CoMnPN<sub>3</sub> (space group Cc)
functional: a study of an altermagnet's splitting in HSE06 (with r²SCAN+rVV10's k-mesh correction)
remark: from a coarse k-mesh
mean altermagnetic spin-splitting energy calculated with the HSE06 hybrid functional: 0.095 eV

CoFeVO<sub>5</sub> (space group C2/m)
functional: a test of r²SCAN+U's magnetic order (no splitting calculated)
mean altermagnetic spin-splitting energy calculated with the HSE06 hybrid functional: 0.000 eV

RbFe(SeO<sub>3</sub>)(SeO<sub>4</sub>) (space group R-3m)
functional: a test of r²SCAN+U's magnetic order (no splitting calculated)
mean altermagnetic spin-splitting energy calculated with the HSE06 hybrid functional: 0.000 eV

Ca<sub>2</sub>CrNbO<sub>6</sub> (space group P2<sub>1</sub>/c)
functional: a test of r²SCAN+U's magnetic order (no splitting calculated)
mean altermagnetic spin-splitting energy calculated with the HSE06 hybrid functional: 0.000 eV

LiVSi<sub>2</sub>O<sub>6</sub> clinopyroxene (space group C2/c)
functional: a test of r²SCAN+U's magnetic order (no splitting calculated)
mean altermagnetic spin-splitting energy calculated with the HSE06 hybrid functional: 0.000 eV

CrTiCl<sub>4</sub> (space group C2/c)
functional: a study of an altermagnet's splitting in HSE06 (with r²SCAN+U+rVV10's k-mesh correction)
mean altermagnetic spin-splitting energy calculated with the HSE06 hybrid functional: 0.023 eV

LiTiCl<sub>3</sub> (space group R3c)
functional: a test of r²SCAN+U+rVV10's magnetic order (no splitting calculated)
mean altermagnetic spin-splitting energy calculated with the HSE06 hybrid functional: 0.000 eV

Ag3F8 (space group P21/c)
functional: a test of r²SCAN's magnetic order (no splitting calculated)
mean altermagnetic spin-splitting energy calculated with the HSE06 hybrid functional: 0.000 eV

RbMnF4 (space group P21/c)
functional: a test of r²SCAN+U's magnetic order (no splitting calculated)
mean altermagnetic spin-splitting energy calculated with the HSE06 hybrid functional: 0.000 eV

CeMoO<sub>3</sub> (space group Pnma)
functional: a test of r²SCAN+U's magnetic order (no splitting calculated)
mean altermagnetic spin-splitting energy calculated with the HSE06 hybrid functional: 0.000 eV

tetragonal spinel CoMn<sub>2</sub>O<sub>4</sub>
functional: a study of an altermagnet's splitting in HSE06 (with r²SCAN+U's k-mesh correction)
mean altermagnetic spin-splitting energy calculated with the HSE06 hybrid functional: 0.036 eV

VCl3 (space group P-1)
functional: a test of r²SCAN+U+rVV10's magnetic order (no splitting calculated)
mean altermagnetic spin-splitting energy calculated with the HSE06 hybrid functional: 0.000 eV